First-principles data

r2SCAN run on (110)-oriented Sr3PbTe4 surface [P4/mmm], film 16.4 angstroms in thickness finished: conduction band minimum below the vacuum level = 2.98 eV
HISS run on Mo4S5Se2Te, neutral point defect V_Mo (next to 5 S and 1 Te) in a sheet, calculated in a cell of 36 atoms (remark: doubtful) finished: conduction band minimum below the vacuum level = 4.95 eV
optB88-vdW run on LaHS2 [P21/m], (010) surface, 13.2 Å film finished: conduction band minimum below the vacuum level = 3.03 eV
LDA run on Mo5S3Se7 [Cm], sheet, 2 layers (remark: doubtful) finished: conduction band minimum below the vacuum level = 4.17 eV
optB88-vdW run on ferruccite (sodium fluoborate) [Cmcm], (100) surface, film 10.2 angstroms in thickness (remark: doubtful: the cell isn't fully relaxed) finished: conduction band minimum below the vacuum level = 1.86 eV
HSE06 run on (11-20)-oriented wurtzite indium monobismuthide surface, film 9.5 angstroms in thickness finished: conduction band minimum below the vacuum level = 3.80 eV
HSE06 run on (001)-oriented orthorhombic calcium zirconium trioxide surface, film 11.1 angstroms in thickness finished: conduction band minimum below the vacuum level = 1.43 eV
r²SCAN+D3(BJ) run on (010)-oriented K2PdF3Br surface [Amm2], film 9.9 angstroms in thickness finished: conduction band minimum below the vacuum level = 3.91 eV
HSE12 run on Rh2O3 [Pbcn], (010) surface, 7.7 Å film finished: conduction band minimum below the vacuum level = 5.10 eV
LDA run on (10-10)-oriented Ag3AuSe2 surface [R32], film 8.4 angstroms in thickness finished: conduction band minimum below the vacuum level = 5.21 eV
GAM run on SrCa2Te3 [P-3m1], (11-20) surface, 13.6 Å film finished: conduction band minimum below the vacuum level = 2.68 eV
PBEsol run on (010)-oriented BeZnSe2 surface [Pmc21], film 13.2 angstroms in thickness finished: conduction band minimum below the vacuum level = 3.28 eV